First-principles data

r²SCAN gives HfSiO4 (I41/amd) a bulk modulus of 237 GPa. r2SCAN+rVV10 gives Mg2CdZn2Te5 (C2) a hydrogenic donor binding energy of 26.7 meV, a hydrogenic donor radius of 29.9 Å and a static dielectric constant for point-charge screening of 9.0. r²SCAN gives an Y2Ni2Ga(112) slab (Immm) (no spin) an electron work function of 3.50 eV. r²SCAN gives LiScSiO4 (Pnma) a ρ_calc of 3.20 g cm⁻³, a formation energy ΔEcp relative to the most competing phases of -14 meV/atom and an atomization energy per atom of 6.32 eV per atom. r2SCAN+rVV10 gives Ca4CuGa3 (Pmm2) an elastic shear modulus of 23 GPa and a tensile modulus of 57 GPa. the study of adsorption in HSE06+D4 (starting from r2SCAN's structures) predicts that the (100) surface of Ca3GaAs3 (Pnma) has an adsorption energy E_ads of CO calculated using HSE06 with the D4 dispersion correction of -0.57 eV. r²SCAN predicts that SrInAlTe4 (P4/nbm) has an elastic shear modulus of 14 GPa and a tensile modulus of 36 GPa. r²SCAN predicts that the neutral Va_Ga defect in Nb2MoGaC2 (P63/mmc) has a net magnetic moment of the vacancy supercell relative to the pristine supercell of 0.00 μ_B. r2SCAN+rVV10 predicts that Sc4AsS3 (I4/mmm) (remark: 100% if the elements aren't told apart) has a surface area fraction of the dominant form on the equilibrium crystal shape of 66 %. r2SCANh predicts that MgZn15Ta8N24 (P1) has a magnetic moment per atom of 0.00 μB/atom. r²SCAN predicts that TiNbBe4 (F-43m) has a mean atomic volume of 11.3 Å3/atom. r²SCAN predicts that Ta2Ni3Si (P63/mmc) has an elastic shear modulus of 131 GPa and a tensile modulus of 333 GPa. r2SCAN+rVV10 predicts that La5RuPb2 (Pbam) has a bulk modulus of 50 GPa. r²SCAN predicts that the neutral Va_Zn defect in Zn2SiTe4 (I-4) has a net magnetic moment of the vacancy supercell relative to the pristine supercell of 2 μ_B. r²SCAN predicts that Ta2Be3 (Cmcm) has a bulk modulus of 185 GPa. r2SCAN+rVV10 predicts that In4AsP3 (P-43m) has a heat of formation of -0.35 eV per atom.